Calculated properties

When Cd substituting for Ga in CrPt9Ga2 [P4/mmm] (1 in 8) is calculated with PET-OMat-S (machine-learned potential), the substitutional energy is 0.99 eV.
We ran vdW-DF-cx on VAgGa [P4/nmm] and found that its DOS within ~0.4 eV of E_F is 0.494 states/eV per atom.
We ran r2SCAN+rVV10 on a neutral Sn vacancy (V(Sn)) (7-fold site) in Ni3Sn7 [Im-3m, #229] (40-atom cell, Sn-rich) (remark: doubtful) and found that its E_form is -0.24 eV.
We ran N12 on a neutral Cu interstitial in ZrCl2I2 [P2/c] (30-atom cell) (remark: doubtful: a missing or small moment may come from starting with too little spin, or none) and found that its total spin magnetic moment of the cell is 0.000 Bohr magnetons and its maximum local spin moment is 0.000 Bohr magnetons.
We ran HSE06 on the (111) surface of Co3Ni [Pm-3m] (10.0 Å film) (remark: doubtful: the cells may be in different spin or electronic states, so their differences needn't come from the stated change) and found that its workfunction is 4.62 eV.
When the (11-20) surface of YAgS2 [P3m1] (6.0 Å film) is calculated with PBEsol, the IP is 4.99 eV.
When WMo2NbC4 [Imm2, #44] is calculated with PBEsol, the DOS within ~0.4 eV of E_F is 0.411 states/eV per atom.
We ran HSE06+D3(BJ) on a nanosheet of NbTe2 [P63/mmc, #194] (3 layers) and found that its workfunction is 4.74 eV.
We ran PBEsol on a substitutional Li impurity at the Cu site (Li(Cu)) (site 1 of 3) in Pt3Cu5 [Cmmm, #65] (1 in 20) and found that its DOS within ~0.4 eV of E_F is 0.711 states/eV per atom.
When Zr3Pd5 (110) [P4/mmm, #123] (9.7 Å film) is calculated with HSE06, the DOS within ~0.2 eV of E_F is 0.512 states/eV per atom.
We ran r2SCAN on Zr12AgAl3 [P4/mmm] and found that its DOS within ~0.4 eV of E_F is 0.881 states/eV per atom.
When Mo substituting for Re in NiRe2O8 [P-3m1] (1 in 6) is calculated with r2SCAN+rVV10, the total spin magnetic moment of the cell is 7 Bohr magnetons and the maximum local spin moment is 1.814 Bohr magnetons.
When Sc4SiPS2 (100) [I-4m2, #119] (5.2 Å film) is calculated with HSE06, the workfunction is 3.41 eV.
We ran r2SCAN on In2GaB7N10 [P1, #1] (remark: doubtful) and found that its CBM effective mass is 0.79 m_e.
We ran PBEsol on YRuGa [P-6m2, #187] and found that its DOS within ~0.4 eV of E_F is 0.662 states/eV per atom.
We ran PBEsol on Y3PtAl3Si2 [P-62m, #189] and found that its bulk modulus is 107 GPa.
When BaPd2Ge [P63/mmc] is calculated with PET-OMat-S (machine-learned potential), the bulk modulus is 55 GPa.
When the neutral P self-interstitial (P(i)) in α-SrGeP2O8 (48-atom cell, from the pure elements) is calculated with vdW-DF (remark: doubtful: it includes the strain energy of another functional's geometry), the E_form is 4.53 eV.
When a neutral Hf vacancy (site 3 of 3) in Hf3Ta2S2Se8 [Cm] (30-atom cell) is calculated with HSE06+D3(BJ), the DOS within ~0.4 eV of E_F is 0.160 states/eV per atom.
When UMoC2 (001) [Pnma, #62] (16.5 Å film) is calculated with r2SCAN, the workfunction is 4.81 eV.
We ran r2SCAN on Sr3Pt4Ge2 (110) [C2/m, #12] (7.9 Å film) and found that its workfunction is 3.17 eV.
When FeRhAs2 [Pmn21, #31] is calculated with PBEsol+DMFT, the max. long-lived d moment (PM state) is 0.340 Bohr magnetons, the max. d-shell μ_inst is 1.758 Bohr magnetons and the quasiparticle mass enhancement 1/Z is 1.406.
We ran vdW-DF-cx on Cd substituting for In in Ca2PdIn [P4/mmm] (1 in 8) and found that its DOS within ~0.4 eV of E_F is 0.525 states/eV per atom.
When W2S3 [P21/m] is calculated with SevenNet-l3i5 (machine-learned potential), the cell volume per atom is 16.5 Å³ per atom.